Calculated properties

HfZr2Rh3 in P-3m1, (10-10) surface by DFT (PBEsol) → vacuum work function 3.68 eV
InCoHf2(20-1) surface in C2/m, no. 12, no spin by r2SCAN meta-GGA → vacuum work function 3.79 eV
VO2 in C2, (010) surface by r2SCAN meta-GGA → vacuum work function 4.97 eV [expt.: VO2 (P21/c): work function 4.81 eV]
Fe5Ni2 in R-3m, (11-20) surface by r2SCAN meta-GGA → vacuum work function 4.74 eV
Zr5BN4(310) surface in I4/m, no. 87 by r2SCAN meta-GGA → vacuum work function 2.66 eV
Cr2Ta2C3(201) surface in C2/m, no. 12 by r2SCAN meta-GGA → vacuum work function 3.87 eV
VMnTe3(20-1) surface in P2_1/m, no. 11 by r2SCAN meta-GGA → vacuum work function 5.09 eV
Th2TiAl3 in R-3m, (02-21) surface by r2SCAN meta-GGA → vacuum work function 3.34 eV
Fe2Be in I4/mcm, (211) surface by r2SCAN meta-GGA → vacuum work function 4.56 eV
tetragonal tungsten disilicide(110) surface by r2SCAN meta-GGA → vacuum work function 4.22 eV [expt.: WSi2 (I4/mmm): work function 4.7 eV (approximate mid-value of reported values)]
FeMoTa4(103) surface in P4/mmm, no. 123 by r2SCAN meta-GGA → vacuum work function 4.69 eV
Zr2Co2Zn in P4/mbm, (201) surface by r2SCAN meta-GGA → vacuum work function 4.02 eV